Calculated properties

zincblende Ge0.5Si0.5, Ge-site Ru, ordered structure, neutral charge state by DFT (PBEsol) (remark: from a small supercell, whose images affect the defect strongly) → on-site force constant of Ru (in any direction) 17.6 eV/Å²
wurtzite GaN [P63mc], Ru on Ga's site, charge +1 by DFT (r2SCAN) → on-site force constant of Ru (softest direction) 17.5 eV/Å², on-site force constant of Ru (intermediate direction) 20.8 eV/Å², on-site force constant of Ru (stiffest direction) 20.8 eV/Å²
zincblende BP [F-43m], B-site Ru, q = +1 by DFT (PBEsol) (remark: from a small supercell, whose images affect the defect strongly) → on-site force constant of Ru (in any direction) 26.2 eV/Å²